Computed values

cubic BaTiO3 in Pm-3m was studied in PBEsol+SOC (remark: doubtful), where its hole effective mass mh* harmonically averaged over directions equals 1.159 m_0. MgCdZn2Te4 in P3m1 (1 + 1 superlattice) was studied in PBEsol, where its hole effective mass mh* harmonically averaged over directions equals 0.257 m_0.